DFT results

- TaNbCo4 (F-43m), Zn substituting for Co, 1 in 16: PBE unit-cell parameter a 6.743 Å, mean dopant-site bond length (CN = 6) 2.410 Å, atomic volume change ΔΩ/Ω_0 0.984 %
- iron rhodium (FeRh), (110) thin film, thickness: approx. 10 Å: PBEsol unit-cell parameter a 2.963 Å, b 4.191 Å, average nearest-neighbour interatomic distance 2.532 Å, vertical distance between the top and bottom atoms 8.486 Å
- BiSbTe₃ (Cm): PBE+D3(BJ) unit-cell parameter a 20.23 Å, b 4.327 Å, length of lattice vector c 14.17 Å, ρ 7.276 g/cm^3, average nearest-neighbour interatomic distance 3.051 Å, conventional unit cell angle β 128.0 degrees
- Li₄RhH₄ (I4/m): PBEsol unit-cell parameter a 6.224 Å, length of lattice vector c 4.020 Å; vs expt.: a = 6.338, c = 4.113 Å (tetragonal, single crystal, single-crystal X-ray diffraction)